Computed values

Calculations on NaCu3SSe (space group P3m1) with HSE06 hybrid DFT yield an elastic constant C13 of 10.98 GPa, an elastic constant C33 of 21.69 GPa, an elastic constant C44 of 6.13 GPa, a Poisson's ratio (Hill average) of 0.363, a longitudinal speed of sound in a polycrystal of 2.571 km/s and a transverse speed of sound in a polycrystal of 1.193 km/s.

With r2SCAN meta-GGA, we obtain for SrAl2S4 (space group I422) an elastic constant C13 of 19.81 GPa, an elastic constant C33 of 130.1 GPa, an elastic constant C44 of 26.26 GPa, a Poisson's ratio (Hill average) of 0.238, a longitudinal speed of sound in a polycrystal of 5.227 km/s and a transverse speed of sound in a polycrystal of 3.067 km/s.

With GGA-PBEsol, we obtain for Zn2SeTe (space group P3m1) an elastic constant C13 of 33.06 GPa, an elastic constant C33 of 111.3 GPa, an elastic constant C44 of 20.65 GPa, a Poisson's ratio (Hill average) of 0.308, a longitudinal speed of sound in a polycrystal of 4.026 km/s and a transverse speed of sound in a polycrystal of 2.121 km/s.

With GGA-PBEsol, we obtain for YScSb2 (space group R-3m) an elastic constant C13 of 53.13 GPa, an elastic constant C33 of 100.9 GPa, an elastic constant C44 of 56.01 GPa, a Poisson's ratio (Hill average) of 0.268, a longitudinal speed of sound in a polycrystal of 4.489 km/s and a transverse speed of sound in a polycrystal of 2.526 km/s.

Calculations on NaIn2BiI6 (space group R3) with HISS yield an elastic constant C13 of 9.67 GPa, an elastic constant C33 of 12.76 GPa, an elastic constant C44 of 4.45 GPa, a Poisson's ratio (Hill average) of 0.384, a longitudinal speed of sound in a polycrystal of 1.889 km/s and a transverse speed of sound in a polycrystal of 0.819 km/s.

With GGA-PBEsol, we obtain for HgAlSI (space group P3m1) (remark: doubtful: it relaxed to a cell whose proportions differ from the given one's by over 8%) an elastic constant C13 of 5.04 GPa, an elastic constant C33 of 18.84 GPa, an elastic constant C44 of 4.01 GPa and a Poisson's ratio (Hill average) of 0.266.

Calculations on PtPd2Au (space group P4/mmm) with GGA-PBEsol yield an elastic constant C13 of 202.3 GPa, an elastic constant C33 of 251.8 GPa, an elastic constant C44 of 83.86 GPa, a Drude plasma energy (mean over directions) of 6.767 eV, a Drude plasma energy (in the basal plane) of 6.821 eV and a Drude plasma energy (along c) of 6.657 eV.

Calculations on KIrS2 (space group P-3m1) with optB88-vdW yield an elastic constant C13 of 42.79 GPa, an elastic constant C33 of 120.0 GPa, an elastic constant C44 of 36.64 GPa, a Poisson's ratio (Hill average) of 0.273, a longitudinal speed of sound in a polycrystal of 4.733 km/s and a transverse speed of sound in a polycrystal of 2.643 km/s.

Calculations on Al3As2Sb (space group P3m1) with GGA-PBEsol yield an elastic constant C13 of 34.49 GPa, an elastic constant C33 of 126.9 GPa, an elastic constant C44 of 30.40 GPa, a Poisson's ratio (Hill average) of 0.270, a Vickers hardness (empirical estimate) of 5.257 GPa and a longitudinal speed of sound in a polycrystal of 5.322 km/s.

With N12, we obtain for LaYCdZn (space group P4mm) an elastic constant C13 of 46.28 GPa, an elastic constant C33 of 69.76 GPa, an elastic constant C44 of 33.29 GPa, a Poisson's ratio (Hill average) of 0.315, a longitudinal speed of sound in a polycrystal of 3.550 km/s and a transverse speed of sound in a polycrystal of 1.845 km/s.

Calculations on V2CuGa (space group P4/mmm) with HSE06 hybrid DFT yield an elastic constant C13 of 133.6 GPa, an elastic constant C33 of 262.0 GPa, an elastic constant C44 of 119.4 GPa and a Poisson's ratio (Hill average) of 0.343.

With GGA-PBEsol, we obtain for MgIn2Te4 (space group I4/m) an elastic constant C13 of 9.99 GPa, an elastic constant C33 of 54.48 GPa, an elastic constant C44 of 10.95 GPa, a Poisson's ratio (Hill average) of 0.234, a longitudinal speed of sound in a polycrystal of 2.518 km/s and a transverse speed of sound in a polycrystal of 1.484 km/s.

Calculations on ZrHfRu2 (space group P4/mmm) with GGA-PBEsol yield an elastic constant C13 of 118.4 GPa, an elastic constant C33 of 380.7 GPa, an elastic constant C44 of 76.87 GPa, a Drude plasma energy (mean over directions) of 4.550 eV, a Drude plasma energy (in the basal plane) of 4.545 eV and a Drude plasma energy (along c) of 4.561 eV.

Calculations on Sc2PdAg (space group P4/mmm) with HSE06 hybrid DFT yield an elastic constant C13 of 77.12 GPa, an elastic constant C33 of 126.2 GPa, an elastic constant C44 of 40.65 GPa, a Poisson's ratio (Hill average) of 0.332, a longitudinal speed of sound in a polycrystal of 4.702 km/s and a transverse speed of sound in a polycrystal of 2.357 km/s.

With GGA-PBEsol, we obtain for ordered Ga0.8Al0.2P (space group R3m) an elastic constant C13 of 41.60 GPa, an elastic constant C33 of 172.9 GPa, an elastic constant C44 of 45.47 GPa, a Poisson's ratio (Hill average) of 0.249, a Vickers hardness (empirical estimate) of 7.764 GPa and a longitudinal speed of sound in a polycrystal of 6.373 km/s.

Calculations on LaPd2Si (space group R-3m) with HSE06 hybrid DFT yield an elastic constant C13 of 79.45 GPa, an elastic constant C33 of 129.7 GPa, an elastic constant C44 of 13.66 GPa, a Poisson's ratio (Hill average) of 0.394, a longitudinal speed of sound in a polycrystal of 4.144 km/s and a transverse speed of sound in a polycrystal of 1.732 km/s.

Calculations on RbScIn2Cl6 (space group R3) with GGA-PBEsol yield an elastic constant C13 of 12.37 GPa, an elastic constant C33 of 12.24 GPa, an elastic constant C44 of 5.97 GPa, a Poisson's ratio (Hill average) of 0.419, a longitudinal speed of sound in a polycrystal of 2.456 km/s and a transverse speed of sound in a polycrystal of 0.915 km/s.

Calculations on NbPt3 (space group P4/mmm) with GGA-PBEsol yield an elastic constant C13 of 201.2 GPa, an elastic constant C33 of 419.3 GPa, an elastic constant C44 of 121.3 GPa, a Drude plasma energy (mean over directions) of 7.008 eV, a Drude plasma energy (in the basal plane) of 7.866 eV and a Drude plasma energy (along c) of 4.857 eV.

Calculations on Li3YAs2 (space group P-3m1) with r2SCAN meta-GGA yield an elastic constant C13 of 20.93 GPa, an elastic constant C33 of 125.9 GPa, an elastic constant C44 of 50.16 GPa, a Poisson's ratio (Hill average) of 0.169, a longitudinal speed of sound in a polycrystal of 5.506 km/s and a transverse speed of sound in a polycrystal of 3.476 km/s.

Calculations on Sc2O2S (space group P-3m1) with GGA-PBEsol yield an elastic constant C13 of 97.38 GPa, an elastic constant C33 of 245.1 GPa, an elastic constant C44 of 94.92 GPa, a Poisson's ratio (Hill average) of 0.277, a longitudinal speed of sound in a polycrystal of 8.097 km/s and a transverse speed of sound in a polycrystal of 4.497 km/s.

With DFT-LDA, we obtain for WGeSi (space group I4mm) an elastic constant C13 of 107.7 GPa, an elastic constant C33 of 471.4 GPa, an elastic constant C44 of 182.5 GPa, a Poisson's ratio (Hill average) of 0.190, a longitudinal speed of sound in a polycrystal of 6.302 km/s and a transverse speed of sound in a polycrystal of 3.900 km/s.

With GGA-PBEsol, we obtain for ordered HgSn0.5Si0.5P2 (space group I-4) an elastic constant C13 of 59.89 GPa, an elastic constant C33 of 101.5 GPa, an elastic constant C44 of 47.90 GPa, a Poisson's ratio (Hill average) of 0.294, a longitudinal speed of sound in a polycrystal of 4.474 km/s and a transverse speed of sound in a polycrystal of 2.418 km/s.

With HSE06 hybrid DFT, we obtain for Zr2WIn (space group P4/mmm) an elastic constant C13 of 98.46 GPa, an elastic constant C33 of 160.4 GPa, an elastic constant C44 of 46.82 GPa, a Poisson's ratio (Hill average) of 0.323, a longitudinal speed of sound in a polycrystal of 4.546 km/s and a transverse speed of sound in a polycrystal of 2.326 km/s.

With GGA-PBEsol, we obtain for CaYSbS (space group R3m) an elastic constant C13 of 40.61 GPa, an elastic constant C33 of 93.46 GPa, an elastic constant C44 of 48.60 GPa, a Poisson's ratio (Hill average) of 0.244, a longitudinal speed of sound in a polycrystal of 4.715 km/s and a transverse speed of sound in a polycrystal of 2.741 km/s.